Simulation summary

crystal	symmetry	system	theory	remark	result	measured
CdLiRbO2	C2/m, no. 12	-	MACE-MPA-0+D3(BJ) (machine-learned potential)	without LO-TO splitting	maximum zone-center phonon frequency (no LO-TO splitting) 481 cm^-1	-
Pb4CGe3	P-4m2	-	DFT (r2SCAN)	without LO-TO splitting	maximum zone-center phonon frequency (no LO-TO splitting) 382 cm^-1	-
Zn4MgO5	R-3m, no. 166	-	DFT (PBEsol)	-	lowest optical phonon frequency at Γ (imaginary shown as negative) 77.71 cm^-1	-
In2Zn2PtPdTi2	P-4m2, no. 115	-	PBEsol+SOC	-	density of states within about 0.2 eV of the Fermi energy 0.526 states/eV per atom	-
Ba3B2Sn3O12	P-62m, no. 189	fixed Ba3B2Ti3O12 cell	DFT (PBEsol)	without LO-TO splitting	maximum zone-center phonon frequency (no LO-TO splitting) 1400 cm^-1	-
SnS2	Fd-3m, no. 227	-	mBEEF	-	formation energy per atom -0.43 eV per atom	SnS2 (P-3m1): formation enthalpy -167.4 kJ/mol (298 K)
wurtz-stannite CdCu2SiSe4	-	under uniaxial strain of +2% in the [100] direction	DD-PBE0	-	computed min. direct gap 1.263 eV	-
TiSc2SrO6	P-3m1, no. 164	-	DFT (PBEsol)	-	electron effective mass m* 2.11 m0	-
SbO2At	Cmcm, no. 63	ε_biax = +1% in the (001) plane	r2SCAN+D3(BJ)	-	unit cell dimension a 3.866 Å; b 21.34 Å; length of lattice vector c 3.974 Å; crystallographic density D_x 7.372 g/cc; ⟨d_NN⟩ 2.304 Å; shortest bond length from Sb to its first coordination sphere 1.958 Å	-
BaHCl2	P2/m, no. 10	-	DFT (PBEsol)	-	electron effective mass m* 0.64 m0	-
CaAg2In	Fm-3m	at 6 GPa	DFT (r2SCAN)	-	lowest optical phonon frequency at Γ (imaginary shown as negative) 85.13 cm^-1	-
w-BN	P63mc	+3.38% shear strain between [1-100] and [11-20]	hybrid DFT (HSE06)	-	lowest optical phonon frequency at Γ (imaginary shown as negative) 486.0 cm^-1	-
GeZr2S3Se3	P3m1, no. 156	ε_biax = +0.75% in the (10-10) plane	HISS	-	computed bandgap energy 0.80 eV	-
B3 BeTe	-	under uniaxial strain of +1% in the [001] direction	DFT (PBEsol)	-	direction-averaged lattice contribution to the thermal conductivity at 300 K 84.14 W/mK; phonon thermal conductivity perpendicular to the c-axis at 300 K 84.21 W/mK; c-axis phonon thermal conductivity κ_ph at T = 300 K 84.00 W/mK; mean κ_lat of the monoisotopic crystal at T = 300 K 172.9 W/mK	-
GaLiPdBa	R3m, no. 160	-	DFT (r2SCAN)	without LO-TO splitting	maximum zone-center phonon frequency (no LO-TO splitting) 370 cm^-1	-
LaAg4Zn	Cmmm	-	SCAN+rVV10	-	mean atomic volume 20.0 Å³ per atom	-
Pt2TiS2Se4	P3m1, no. 156	ε_biax = -1% in the (0001) plane	GFN1-xTB (tight binding)	doubtful: it relaxed to a cell whose proportions differ from the given one's by over 8%	density of states within about 0.2 eV of the Fermi energy 1.156 states/eV per atom; E_strain 1.175 meV/atom; avg. in-plane stress (+ = tension) -0.916 GPa	-
TiNb2SiC4	P3m1, no. 156	under uniaxial strain of +2.4% in the [11-20] direction	DFT (PBEsol)	-	lowest optical phonon frequency at Γ (imaginary shown as negative) 96.79 cm^-1	-
Li2Rb2SiO4	C2/m, no. 12	-	DFT (PBEsol)	-	computed min. direct gap 3.897 eV	-
Al2AgNiRu	I4mm, no. 107	ε_biax = +1.5% in the (001) plane	r2SCAN+rVV10	-	mean atomic volume 13.7 Å³ per atom	-
Au5Ge	C2/m	-	DFT (PBEsol)	-	computed bandgap energy 0.00 eV	-
CdI2-type HfS2	-	under uniaxial strain of +3.6% in the [1-100] direction	r2SCAN+D3(BJ)	-	average transverse strain -0.637 %	-
SnGaCa2	P4/mmm, no. 123	-	DFT (LDA)	-	formation energy per atom -0.64 eV per atom	-
AlPd	P213, no. 198	strained +1.5% in shear between [110] and [001]	DFT (r2SCAN)	without LO-TO splitting	maximum zone-center phonon frequency (no LO-TO splitting) 343 cm^-1	-
MoV5	P-3m1, no. 164	ε_biax = +2.4% in the (0001) plane	optB88-vdW	-	lowest optical phonon frequency at Γ (imaginary shown as negative) 152.4 cm^-1	-
Ga3AuCa2	Cm, no. 8	-	BEEF-vdW	doubtful: it includes the strain energy of another functional's geometry	formation energy per atom -0.58 eV per atom	-
Hg2Zn3S2Te3	R3m	-0.5% biaxial strain in the (10-10) plane	hybrid DFT (HSE06)	-	mean atomic volume 27.5 Å³ per atom	-
Mg5NbO6	C2/m	-	vdW-DF-cx	doubtful: it includes the strain energy of another functional's geometry	formation energy per atom -2.48 eV per atom	-
MgIn2SeSTe2	P1	-	hybrid DFT (HSE06)	doubtful: it includes the strain energy of another functional's geometry	MgIn2Se2Te2–MgIn2S2Te2 mixing energy (C2 endmembers as reference) 0.149 meV/atom	-
IrLiCs2Br6	P-3m1, no. 164	-	DFT (PBEsol)	-	mean atomic volume 30.7 Å³ per atom	-
Co2MnGd2	Immm, no. 71	-	DFT (r2SCAN)	-	net spin moment 1.97 Bohr magnetons per atom	-
Fe2C	I4/mcm, no. 140	-	PBEsol+DMFT	-	maximum PM-phase persistent d-shell moment 0.952 μB; max. d-shell μ_inst 1.995 μB; m*/m_band 2.401	-